{"formula": "zincite (zinc monoxide)", "case": "Ag(Zn)–Li(Zn) complex, charge 0, spin 1, about Cs symmetry, nucleus: Zn with 4 O at 1.96 to 1.98 Å, 3.28 Å from the atom with the most spin, mean of 2 alike", "xc": "DD-PBE0 on HSE06 geometries", "remark": "the isotropic part lacks core polarization", "isotropic ⁶⁷Zn hyperfine coupling a [MHz]": -6.29, "axial ⁶⁷Zn hyperfine coupling b (A∥ = a + 2b) [MHz]": -0.67}
{"formula": "indium gallium zinc oxide", "sg": "#10", "case": "W(In)–F(i) complex, Ga and Zn ordered in rows, charge +1, spin 1/2, on the In site with 6 O at a mean 2.19 Å, about Cs symmetry, nucleus: Zn with 4 O at 1.96 to 2.05 Å, 3.52 Å from the atom with the most spin, mean of 2 alike", "xc": "r2SCAN on HSE06 geometries", "remark": "sensitive to the k-mesh; the isotropic part lacks core polarization", "isotropic ⁶⁷Zn hyperfine coupling a [MHz]": 1.95, "axial ⁶⁷Zn hyperfine coupling b (A∥ = a + 2b) [MHz]": 0.14}
{"formula": "tetragonal rutile tin(IV) oxide", "case": "Nb(Sn)–Zn(Sn) complex, charge +1, spin 1, about C1 symmetry, nucleus: Zn with 4 O at 1.93 to 2.22 Å, part of the defect, 2.32 Å from the atom with the most spin", "xc": "HSE06 hybrid DFT", "remark": "the isotropic part lacks core polarization", "isotropic ⁶⁷Zn hyperfine coupling a [MHz]": -6.88, "axial ⁶⁷Zn hyperfine coupling b (A∥ = a + 2b) [MHz]": 0.36}
{"formula": "β-gallia", "case": "Mg(Ga)–Zn(Ga) complex, charge -1, spin 1/2, on the Ga site with 4 O at a mean 1.84 Å and the Ga site with 6 O at a mean 2.00 Å, about C1 symmetry, nucleus: Zn with 4 O at 1.89 to 1.99 Å, part of the defect, 1.99 Å from the atom with the most spin", "xc": "HSE06 hybrid DFT", "remark": "the isotropic part lacks core polarization", "isotropic ⁶⁷Zn hyperfine coupling a [MHz]": -12.9, "axial ⁶⁷Zn hyperfine coupling b (A∥ = a + 2b) [MHz]": -1.56}
{"formula": "wurtzite AlN", "sg": "P63mc", "case": "Zn on Al's site next to a vacancy of Al, charge -1, spin 3/2, about Cs symmetry, nucleus: Zn with 4 N at 1.97 to 2.03 Å, part of the defect, 1.97 Å from the atom with the most spin", "xc": "r2SCAN on HSE06 geometries", "remark": "the isotropic part lacks core polarization", "isotropic ⁶⁷Zn hyperfine coupling a [MHz]": -7.00, "axial ⁶⁷Zn hyperfine coupling b (A∥ = a + 2b) [MHz]": 1.14}
{"formula": "bixbyite In2O3", "sg": "Ia-3", "case": "Ge on In's site next to Zn on In's site, charge +1, spin 1/2, on the In site with 6 O at a mean 2.18 Å and the In site with 6 O at a mean 2.19 Å, about C1 symmetry, nucleus: Zn with 5 O at 2.04 to 2.19 Å, part of the defect, 2.19 Å from the atom with the most spin", "xc": "DD-PBE0 on HSE06 geometries", "remark": "a lower, rearranged state exists; the isotropic part lacks core polarization", "isotropic ⁶⁷Zn hyperfine coupling a [MHz]": -41.2, "axial ⁶⁷Zn hyperfine coupling b (A∥ = a + 2b) [MHz]": -2.71}